Simulation summary

## In6LaNi4 (#121)
DFT (PBEsol) results
formation energy per atom: -0.3 eV/atom

## AlC2Hf3 MAX phase (#194), neutral Hf-site vacancy (6-fold site), supercell of 36 atoms
DFT-LDA results
electronic density of states near the Fermi level (within about 0.4 eV): 0.310 states/eV per atom

## As7Ga5In3N (#1)
r2SCAN meta-GGA results
formation energy per atom: -0.2 eV/atom

## Al3N2P (#119), P-site Se, site fraction 1/9
DFT (PBEsol) results
ΔE_sub: 0.1 eV